crystal; symmetry; system; method; remark; result
gaseous MnS2; -; name: manganese disulfide; ωB97X-D3(BJ); -; "Hirshfeld charge on the Mn atom 0.43 e; Hirshfeld charge on each S atom -0.22 e; Hirshfeld spin population on the Mn atom 4.50; Hirshfeld spin population on each S atom -0.75"
Ti(HCl)NCl3* dissociation into TiNCl3* and HCl* on the N/Ti-terminated TiN(100) surface; -; -; RPBE//rev-vdW-DF2; "freeing the products takes more than this barrier; only an estimate, as no saddle converged; a reactant or product has no intact minimum"; activation barrier from the adsorbed reactant 0.00 eV
L12 HfIr3; -; geometry optimized at the r²SCAN level; LAK + Boltzmann transport with a constant mean free path; not checked against measurements; "transverse orbital magnetoresistance Δρ/ρ (averaged over three axes, with field times mean free path at 100 T nm) 0.94 %; transverse orbital magnetoresistance Δρ/ρ (averaged over three axes, with field times mean free path at 1000 T nm) 29 %; longitudinal orbital magnetoresistance Δρ/ρ (averaged over three axes, with field times mean free path at 100 T nm) 0.42 %; longitudinal orbital magnetoresistance Δρ/ρ (averaged over three axes, with field times mean free path at 1000 T nm) 7.8 %"
surface reaction IrH(ads) + H(ads) → Ir(ads) + H2(ads) on Si-terminated IrSi(011) (b < a < c setting); -; -; RPBE//rev-vdW-DF2; "a stray imaginary mode, so a lower structure may lie near; a lower minimum lies just before the saddle; no saddle was found on the path; the top lies below the separated reactants or products"; energy of the proposed path's top above the separately adsorbed reactants 0.70 eV
ordered Sc0.125Al0.875N; #8; hydrogen replacing nitrogen (H_N), ordered alloy, 4b site with 3 Al and 1 Sc nearest neighbors at an average distance of 1.91 Å; DFT-r2SCAN; -; local moment on the H atom (charge -1, in its PAW sphere) 0.00 μB
ordered In0.125Al0.875N; #8; antimony replacing indium (Sb_In), ordered alloy; r2SCAN with HSE06 band edges; the host's gap may be too narrow; "transition level above valence band (+2/+1) 3.12 eV; transition level below conduction band (+2/+1) 1.41 eV; transition level above valence band (+1/0) 3.39 eV; transition level below conduction band (+1/0) 1.14 eV"
amorphous SiO2 with 4.1 OH/nm²; -; "band of the O-H stretch of hydrogen-bonded OH bonded to Si (the lower in wavenumber of 2 such; one mode per cell) at the reacting site before the step O-H* + SiMe2(NMe2)2 → O-SiMe(NMe2)2* + CH4, cell covering 1.5 square nanometres"; rev-vdW-DF2; one small patch, and a learned potential made the glass; mean length of the stretching bonds 0.992 Å
gaseous SiMe(vinyl); -; name: methyl(vinyl)silicon; binary-encounter-Bethe (BEB) theory on Hartree-Fock orbitals with an ωB97M-V threshold; not checked against measurements; "total electron-impact ionization cross section at 70 eV 11.6 Å²; total electron-impact ionization cross section at 100 eV 11.0 Å²; total electron-impact ionization cross section at 200 eV 8.38 Å²; total electron-impact ionization cross section at 500 eV 4.76 Å²; total electron-impact ionization cross section at 1000 eV 2.85 Å²"
monoclinic zirconium(IV) oxide; #14; chlorine replacing oxygen complexed with the oxygen vacancy (Cl_O–V_O), charge -2, spin 1/2, on the O site with 4 Zr at a mean 2.21 Å and the O site with 3 Zr at a mean 2.09 Å, about C1 symmetry, nucleus: Zr with 6 O at 2.08 to 2.28 Å, 3.28 Å from the atom with the most spin; PBEsol on HSE06 geometries; -; net spin on the atom (in its Voronoi cell) 0.098 electrons
4H-SiC; P63mc; Pd on C's site, 4H polytype, hexagonal (h) C site, charge +2, no free-carrier scattering, 1e20 defects/cm³, averaged over directions; HSE06 (partly with r2SCAN force constants) + T-matrix and Boltzmann transport; "the same calculation in r2SCAN missed its lab check on dopants that give free carriers; the defect's scattering is probably a little low; from a small supercell, whose images affect the defect strongly"; "lattice thermal conductivity at 300 K (free paths limited by boundaries to 20 nm) 25.6 W/(m K); lattice thermal conductivity at 300 K (free paths limited by boundaries to 100 nm) 57.7 W/(m K); lattice thermal conductivity at 300 K (free paths limited by boundaries to 1000 nm) 108 W/(m K)"
the reaction CH2* → CH* + H* on Ir(111); -; -; RPBE//rev-vdW-DF2; the saddle is mainly another motion than the bond's breaking; activation barrier from the adsorbed reactant 0.10 eV
scandium trialuminide; #221; manganese replacing scandium (Mn_Sc), chemical potentials bounded by the elemental phases or spontaneous vacancy formation, competing compounds not considered; RPBE on r2SCAN geometries; not checked against measurements; "solution energy (Al-rich, Mn from bulk Mn) -0.03 eV; solution energy (Sc-rich, Mn from bulk Mn) 1.71 eV"
CuCl2(001) surface; -; top Cu atom (originally bonded to 4 Cl) carrying 2 NMe3, simulation cell with a 1.67 nm² cross-section parallel to the surface; r2SCAN+rVV10; "a lower magnetic state may exist; a state may be metastable"; "Bader charge of the Cu atom 0.98 e; total Bader charge of the ligands 0.37 e; outward displacement of the Cu atom 3.63 Å; length of the Cu atom's shortest bond to the surface 2.31 Å; number of the Cu atom's remaining bonds to the surface 1"
amorphous In-Ga-Zn oxide (In:Ga:Zn = 3:1:2); -; "In atom (neighbours O at 2.02, 2.09, 2.14 and 2.21 Å; H at 1.81 Å; nearest metal Zn at 3.01 Å; 1.81 Å from the defect) at an O vacancy holding two H (charge +2; as one H on metal and a hydroxyl; the missing O was bonded to 4 In; nearest metals In at 2.0 Å, In at 2.2 Å, In at 2.3 Å, In at 2.5 Å and Ga at 3.5 Å)"; r2SCAN ΔSCF; "not checked against measurements; a learned potential made the glass; includes a lasting rearrangement of the glass; without the cell's charged background, about 0.2 eV higher per unit of positive charge"; core-level In 3d binding-energy shift (relative to its element's mean in the defect-free film) 0.17 eV
neutral In–P bond hydrolysis in In(OH)2(H2O)–PH2 (InP cluster model) in water; -; no further explicit waters, etchant at 1 mol/L, hydrolysis; PBE0-D3(BJ)/SMD//B3LYP-D4; "this method missed its lab check; the change with temperature is unreliable; a lower path may exist; the metal has fewer neighbors than in many solids, so may react far more easily than its film; the metal may hold too few waters; ωB97M-V's barriers on metals are below measured ones"; "log10 of the Eyring rate per bond in s⁻¹ (80 °C, in pure water) -6.5; log10 of the Eyring rate per bond in s⁻¹ (160 °C, in pure water) -3.8"
O-deficient, Be-doped monoclinic Hf0.5Zr0.5O2 (P21/c), 3.12% of cation sites holding Be and 1.56% of O sites empty for charge neutrality; -; σ = 0, single SQS configuration, Zr16Hf15BeO63; r2SCAN+rVV10; not checked against measurements; "shortest edge of the pseudocubic cell 5.104 Å; middle edge of the pseudocubic cell 5.198 Å; longest edge of the pseudocubic cell 5.287 Å"